First-principles data

Task: estimate the r²SCAN result for Y6RuRh5 in Cmmm.
Answer: ħω_p 4.40 eV, Fermi-surface rms average of v_F 6.28 ×10⁵ m/s, product of electrical resistivity ρ and carrier mean free path λ 17.1 ×10⁻¹⁶ Ω m², minimum plasma energy ħω_p 4.35 eV, highest plasma frequency ω_p in any direction 4.43 eV and product of bulk resistivity and mean free path (ρ_0λ) along the optimal axis 16.6 ×10⁻¹⁶ Ω m²

Task: estimate the r²SCAN result for FeAgGa in P4/nmm.
Answer: average Bader volume of Fe 11.8 Å³, average Bader volume of Ag 17.6 Å³ and average Bader volume of Ga 14.1 Å³

Task: estimate the r²SCAN result for LaGaO3 in I4/mcm.
Answer: conduction-band density-of-states effective mass 0.67 m₀, effective density of states in the conduction band at 300 K 1.4e+19 cm^-3, energy of the next conduction band above the lowest one 0.24 eV, effective mass (holes) 1.4 m₀, m_h* (DOS) 1.4 m₀ and N_V (300 K) 4e+19 cm^-3

Task: estimate the r²SCAN result for Ni3Pt2Cu2 in C2/m.
Answer: first-neighbor distance r(Cu–Cu) 2.48 angstrom, first-neighbor distance r(Ni–Ni) 2.51 angstrom, shortest Ni–Cu distance 2.55 angstrom and shortest Ni–Pt distance 2.55 angstrom